Calculated properties

RbReO4 [I41/a] by perturbation theory for the Raman spectrum (r²SCAN, on optB86b-vdW's modes) → absolute Raman efficiency of the dominant line at wavenumbers greater than 50 cm⁻¹ 147.9 10⁻⁹ per cm and steradian, total Raman efficiency S_tot for shifts above 50 cm⁻¹ without LO lines 416.5 10⁻⁹ per cm and steradian, area of the strongest Raman peak normalized to the total area above 50 cm⁻¹ (LO phonons omitted) 36 %